According to HSEsol, CrMnAs2 (Pmn21) (+1% (100) biaxial strain) (remark: doubtful: it relaxed to a cell whose proportions differ from the given one's by over 8%) has a mean density of states in a window of roughly ±0.2 eV centred on EF of 0.241 states/eV per atom, a spin polarization near the Fermi level of 80.09 %, a max. atomic spin moment ms of 4.100 μB, a ΔE vs. the undeformed cell of 1.704 meV/atom and a mean in-plane stress σ∥ (positive = tensile) of 1.560 GPa.